We ran r2SCAN+rVV10 on the (10-11) facet of NiAs-type LaI (I-terminated, with La beneath and, on the other side, La-terminated, with I beneath) and found that its averaged surface energy E$_{surf}$ is 0.69 J/m^2 and its mean direction-averaged surface stress (tensile positive) is 0.4 N/m.

We ran r2SCAN+rVV10 on the (001) surface of Ag2InGaTe4 in I-4 (ending in half a plane of AgGa over 2 Te) and found that its averaged surface energy E$_{surf}$ is 0.61 J/m^2 and its mean direction-averaged surface stress (tensile positive) is 0.5 N/m.

When the (110) facet of ZnMn$_2$Se$_4$ (zinc manganese selenide) in No. 227 (terminated by a half layer of Se, with Mn beneath and, on the other side, terminated by a half layer of Se, with ZnMnSe$_2$ beneath) is calculated with r2SCAN, the averaged surface energy E$_{surf}$ is 0.62 J/m^2 and the mean direction-averaged surface stress (tensile positive) is 0.0 N/m.

We ran r2SCAN on the (101) facet of YCoNiSi$_2$ (yttrium cobalt nickel silicide) in No. 119 (terminated by a half layer of Y, with Co beneath and, on the other side, terminated by a half layer of Y, with Ni beneath) and found that its averaged surface energy E$_{surf}$ is 2.16 J/m^2 and its mean direction-averaged surface stress (tensile positive) is 0.7 N/m.